Computed values

Task: estimate the r²SCAN result for CuCrZrS$_4$ (space group Imma, #74).
Answer: ∂E$_g$/∂p -24.6 meV/GPa, calculated volumetric deformation potential of the energy gap 2.21 eV, calculated volume deformation potential of the minimum direct band gap 2.21 eV, volume dependence of the magnetic moment, ∂ln m/∂ln V 0.43 and bulk modulus −V(∂P/∂V) 89.8 GPa

Task: estimate the r²SCAN+rVV10 result for Rb2Li2CeTe4 (space group C2/m).
Answer: electron density-of-states effective mass 32 m_e, N$_c$ at room temperature 4.6e+21 cm⁻³, gap to the next-higher conduction band 0.00 eV, hole effective mass 2.0 m_e, valence-band density-of-states effective mass 4.2 m_e and 300 K effective density of valence-band states N$_V$ 2.2e+20 cm⁻³

Task: estimate the r²SCAN result for Rb2KTiOF5 (space group I4mm).
Answer: mean atomic volume 17.5 Å³ per atom

Q: What does r²SCAN give for PdAg$_5$Au$_4$ (space group P4/mmm, #123)?
A: The ρλ along the worst axis is 13.9 ×10⁻¹⁶ Ω m².

Task: estimate the r²SCAN result for Ca$_4$Mg$_3$Zn (space group P4/mmm, #123).
Answer: PDOS(E$_F$) of calcium 3d orbitals per eV per atom of Ca 0.77 and PDOS(E$_F$) of zinc 3d orbitals per eV per atom of Zn 0.005

Q: What does r²SCAN give for BiScF$_6$ (space group R-3, #148)?
A: The mean Bi Bader volume is 17.9 Å³, the mean Sc Bader volume is 8.2 Å³ and the mean F Bader volume is 17.6 Å³.

Task: estimate the r²SCAN result for W$_3$CrB$_4$ (space group Imm2, #44).
Answer: abs(m$_{spin}$) on Cr (SOC) 1.66 μ_B

Q: What does r²SCAN give for BaPt$_6$Ga$_{12}$ (space group R-3m, #166)?
A: The unscreened intraband plasma energy is 2.09 eV, the smallest principal Drude plasma energy ħω_p is 1.95 eV, the lowest volume plasmon energy E$_p$ is 14.04 eV, the plasmonic figure of merit −ε′/ε″ at 633 nm is 0.00, the total solar absorptance of an opaque surface is 40 % and the light transmittance τ$_v$ of a 10 nm layer is 17 %.